According to r²SCAN+rVV10, one triplet O2 molecule in Y2O3 in non-crystalline form (remark: not checked against measurements; a learned potential made the glass; the search can miss sites where the gas takes an electron or reacts; in some cells counted from a lower form of the glass, or the gas is partly an ion, which semilocal DFT favours, or some of the gas's spin passes to the glass, or another electronic state may be lower) has an incorporation energy at the lowest-energy site (relative to the isolated gas species, negative if bound, median of 5 supercells) of 0.08 eV and an incorporation energy with zero-point correction at the most stable site (from the free gas, negative if exothermic, median over 5 cells) of 0.12 eV.
At the r²SCAN+rVV10 on rescaled rev-vdW-DF2 geometries level, Cl out-diffusion at the Si-terminated tetragonal MoSi2(112) surface (1.2 Cl atoms/nm², from the lowest-energy site at a depth of 2.15–4.3 Å to the lowest-energy site within 2.15 Å below the surface) (remark: not checked against measurements; metastable, as a structure with a displaced host atom lies over 1 eV lower; the saddle leads to a state with a displaced host atom; not the effective barrier, as the route passes a lower minimum that would trap the atom) shows a transition-state energy relative to the initial state, excluding zero-point energy of 0.33 eV.